First-principles data

Task: estimate the hybrid DFT (HSE06) result for a pair made of a substitutional Al impurity at the Ga site and a Zn vacancy in indium gallium zinc oxide (P2/m, #10) (Ga and Zn ordered in rows, charge -1, spin 1/2, about C1 symmetry, nucleus: Zn with 4 O at 1.97 to 1.99 Å, 1.99 Å from the atom with the most spin) (remark: this charge is never the stable one).
Answer: eQV_zz/h (⁶⁷Zn) 10.6 MHz, nuclear quadrupole coupling asymmetry η 0.23, spin density integrated over the atom's Voronoi cell 0.001 electrons, atomic s spin population ρ_s (PAW sphere) -0.004 electrons, net p-electron spin within the atom's projector augmented-wave sphere -0.006 electrons and d contribution to the site's PAW-sphere spin magnetisation 0.010 electrons